Calculated properties

Ta5RuPt4 in P4/mmm, no. 123 was studied in DFT-r2SCAN, where its absorption of a small sphere in water (400 to 700 nm) equals 13 μm²/μm³ and its absorption of a small sphere in water (700 to 1350 nm) equals 4.6 μm²/μm³.
Within DFT-r2SCAN, ZrGaGe in Cmcm, no. 63 is found to have an absorption of a small sphere in water (400 to 700 nm) of 9.5 μm²/μm³ and an absorption of a small sphere in water (700 to 1350 nm) of 6.0 μm²/μm³.
Within DFT-r2SCAN, Ti3Al5 in P4/mmm is found to have an absorption of a small sphere in water (400 to 700 nm) of 14 μm²/μm³ and an absorption of a small sphere in water (700 to 1350 nm) of 4.8 μm²/μm³.
Within DFT-r2SCAN, Sr2Pt3Zn4In in P-4m2, no. 115 is found to have an absorption of a small sphere in water (400 to 700 nm) of 22 μm²/μm³ and an absorption of a small sphere in water (700 to 1350 nm) of 5.3 μm²/μm³.
Within DFT-r2SCAN, Zr3CoAl3Sn2 in P-62m, no. 189 is found to have an absorption of a small sphere in water (400 to 700 nm) of 11 μm²/μm³ and an absorption of a small sphere in water (700 to 1350 nm) of 3.7 μm²/μm³.
ZrPdPt2 in P4/mmm, no. 123 was studied in DFT-r2SCAN, where its absorption of a small sphere in water (400 to 700 nm) equals 6.5 μm²/μm³ and its absorption of a small sphere in water (700 to 1350 nm) equals 1.3 μm²/μm³.
Within DFT-r2SCAN, HfTi2Mo in Immm, no. 71 is found to have an absorption of a small sphere in water (400 to 700 nm) of 12 μm²/μm³ and an absorption of a small sphere in water (700 to 1350 nm) of 5.0 μm²/μm³.
Within DFT-r2SCAN, Ba3LaAg4 in P4/mmm, no. 123 is found to have an absorption of a small sphere in water (400 to 700 nm) of 24 μm²/μm³ and an absorption of a small sphere in water (700 to 1350 nm) of 14 μm²/μm³.